Simulation summary

formula  symmetry  functional  result
tetragonal Li2Ti2CoIrSi2  P-4m2, No. 115  r2SCAN + SOC  energy separation of the spin-split valence bands 5 meV; valence-band spin-splitting coefficient α 0.11 eV Å; magnitude of the conduction-band spin splitting 1 meV; conduction-band spin-splitting constant α 0.06 eV Å
rhombohedral LaEuTe2  R-3m, No. 166  r2SCAN+rVV10  formation energy from the elements -1.9 eV atom⁻¹